{"compound": "RhTa5", "space_group": "No. 123", "system": "(110) surface plane, 4.6-Å-thick slab", "method": "hybrid DFT (HSE06)", "computed bandgap [eV]": 0.00}
{"compound": "zinc-blende HgSe", "space_group": "No. 216", "method": "TASK", "computed bandgap [eV]": 0.00, "lab value": "band gap = 0.0 eV (zero-gap material)"}
{"compound": "MnTiF6", "space_group": "Fm-3m", "system": "(001) surface, 7.9 Å film", "method": "PBEsol+DMFT", "computed bandgap [eV]": 3.84}
{"compound": "ordered Zr0.5Ti0.5O2", "system": "(110) thin film, thickness ≈ 7 Å, indexed as {100} in the underlying tetragonal cell", "method": "HSEsol", "computed bandgap [eV]": 4.23}
{"compound": "Ag3PS3", "space_group": "No. 161", "method": "DFT (r2SCAN)", "computed bandgap [eV]": 1.49}
{"compound": "Ba6Pt2Au", "space_group": "P-31m", "system": "(10-10) surface, 20.5 Å film", "method": "hybrid DFT (HSE06)", "computed bandgap [eV]": 0.00}
{"compound": "MgCdSTe", "space_group": "R3m", "system": "(11-20) surface, 10.8 Å film", "method": "hybrid DFT (HSE06)", "computed bandgap [eV]": 2.25}
{"compound": "TiW2", "space_group": "I4/mmm", "system": "(001) surface, 14.2 Å film", "method": "hybrid DFT (HSE06)", "computed bandgap [eV]": 0.00}
{"compound": "O2ScSn", "space_group": "No. 166", "system": "(11-20) surface plane, 4.8-Å-thick slab", "method": "DFT (r2SCAN)", "computed bandgap [eV]": 0.00}
{"compound": "Ba2NiRh", "space_group": "No. 160", "system": "(11-20) surface plane, 6.4-Å-thick slab", "method": "DFT (r2SCAN)", "computed bandgap [eV]": 0.00}
{"compound": "LaPt2Y", "space_group": "No. 38", "method": "hybrid DFT (HSE06)", "computed bandgap [eV]": 0.00}
{"compound": "MnP-type GePd", "space_group": "No. 62", "system": "(110) surface plane, 6.1-Å-thick slab", "method": "SOGGA", "computed bandgap [eV]": 0.00}
{"compound": "BaZn2", "space_group": "No. 74", "system": "(110) surface plane, 10.5-Å-thick slab", "method": "HISS", "computed bandgap [eV]": 0.00}
{"compound": "Co5GaMn6", "space_group": "No. 65", "system": "(010) surface plane, 6.0-Å-thick slab", "method": "hybrid DFT (HSE06)", "computed bandgap [eV]": 0.00}
{"compound": "Sb4Ta5", "space_group": "No. 87", "system": "(001) surface plane, 3.5-Å-thick slab", "method": "HISS", "computed bandgap [eV]": 0.00}
{"compound": "Ca2Ni", "space_group": "No. 63", "system": "(001) surface plane, 4.0-Å-thick slab", "method": "hybrid DFT (HSE06)", "computed bandgap [eV]": 0.00}
{"compound": "MgZrSb2", "space_group": "P-3m1", "system": "(10-10) surface, 7.1 Å film", "method": "r²SCAN+SOC", "remark": "doubtful: the gap is so narrow that the bands may be crossed or inverted", "computed bandgap [eV]": 0.04}
{"compound": "Nb4W3Mo4", "system": "(110) film, about 9 Å thick (on the ordered crystal's own axes), with Cr for the outermost W", "method": "HSEsol", "computed bandgap [eV]": 0.00}
{"compound": "Co4FeNi3", "space_group": "No. 160", "method": "DFT-PBEsol", "computed bandgap [eV]": 0.00}
{"compound": "Al2CaTe4", "system": "(100) thin film, ~12 Å thick, indexed on the ordered crystal's axes, outermost Te replaced by S", "method": "MS-B86bl", "computed bandgap [eV]": 2.41}
{"compound": "CaGaNi2", "space_group": "No. 194", "method": "HISS", "computed bandgap [eV]": 0.00}
{"compound": "AsISr2", "system": "(11-20) thin film, ~9 Å thick, indexed on the ordered crystal's axes, outermost As replaced by Sb", "method": "hybrid DFT (HSE06)", "computed bandgap [eV]": 1.63}
{"compound": "Ag2ZnIn", "space_group": "I4/mmm", "method": "r²SCAN+SOC", "computed bandgap [eV]": 0.00}
{"compound": "AlIrMn2", "space_group": "No. 216", "system": "(110) surface plane, 4.1-Å-thick slab", "method": "PBEsol+SOC", "computed bandgap [eV]": 0.00}
{"compound": "MnNi5", "space_group": "No. 189", "system": "(10-10) surface plane, 7.4-Å-thick slab", "method": "PBEsol+DMFT", "computed bandgap [eV]": 0.00}
{"compound": "CoCu2", "space_group": "No. 10", "system": "(001) surface plane, 6.2-Å-thick slab", "method": "HSEsol", "computed bandgap [eV]": 0.00}
{"compound": "Al5RhRu4", "space_group": "No. 83", "method": "hybrid DFT (HSE06)", "computed bandgap [eV]": 0.00}
{"compound": "Mo5Nb6Ru", "space_group": "No. 71", "system": "(001) surface plane, 13.5-Å-thick slab", "method": "r²SCAN+D3(BJ)-ATM", "computed bandgap [eV]": 0.00}
{"compound": "Bi2O2S3Sr2", "space_group": "No. 12", "system": "(010) surface plane, 7.9-Å-thick slab", "method": "HISS", "computed bandgap [eV]": 3.18}
{"compound": "In2IrSr", "space_group": "No. 63", "system": "(001) surface plane, 12.1-Å-thick slab", "method": "DFT-PBEsol", "computed bandgap [eV]": 0.00}
{"compound": "GeNSr2Zn", "space_group": "No. 11", "system": "(010) surface plane, 3.8-Å-thick slab", "method": "DFT (r2SCAN)", "computed bandgap [eV]": 0.70}
{"compound": "Ru3Si2Zn", "space_group": "No. 123", "system": "(101) surface plane, 11.1-Å-thick slab", "method": "hybrid DFT (HSE06)", "computed bandgap [eV]": 0.00}